Pb3GeSn2 (Cm); RPBE (remark: doubtful: it includes the strain energy of another functional's geometry); formation energy: 0.16 eV/atom
GeSc2TiO6 (R3); LDA; formation energy: -3.21 eV/atom
ordered In$_{0.5}$GaAl$_{0.5}$S$_{3}$ (R3, no. 146); revPBE+D3(BJ); formation energy: -0.87 eV/atom
ordered PbGeS$_{0.5}$Se$_{0.5}$Te (Pm, no. 6); LDA (remark: doubtful: it includes the strain energy of another functional's geometry); formation energy: -0.23 eV/atom
Tm$_{3}$Nd$_{2}$Co$_{2}$In$_{4}$ (Pbam, no. 55); GGA-PBE; formation energy: -0.40 eV/atom
Ge4S2SeTe (I-4m2); r²SCAN; formation energy: -0.05 eV/atom
SnSSe (P21/m); LDA (remark: doubtful: it includes the strain energy of another functional's geometry); formation energy: -0.44 eV/atom
Ba$_{10}$InAl$_{10}$Sb (Pmm2, no. 25); r²SCAN+SOC (remark: doubtful: it includes the strain energy of another functional's geometry); formation energy: -0.45 eV/atom